Simulation summary

PBEsol on rescaled r2SCAN geometries predicts that a freestanding 1.04-nm-diameter nanowire oriented along the [100] direction of orthorhombic titanium disilicide [Cmcm] (21 atoms per repeat, as Ti7Si14, 300 K, current along the wire) (remark: not checked against measurements) has a Sharvin conductance at a Fermi-level offset of -0.2 eV of 6.64 G₀, a Sharvin conductance at a Fermi-level offset of -0.1 eV of 7.44 G₀, a Sharvin conductance at a Fermi-level offset of +0.1 eV of 4.35 G₀ and a Sharvin conductance at a Fermi-level offset of +0.2 eV of 1.46 G₀.